Crystal & Space group & System & Functional & Nearest-neighbor distance averaged over all atoms [angstrom] & Slab thickness d between the centres of the outermost atoms [angstrom] & Closest atom–atom distance [angstrom] \\
\hline
Ni5Pt3 & P4/mmm, #123 & (110) face, 3.8 Å film & DFT-PBEsol & 2.415 & 1.898 & 2.322 \\
Ga4O8Si & C2/m, #12 & (110) face, 8.5 Å film & hybrid DFT (HSE06) & 1.777 & 7.636 & 1.612 \\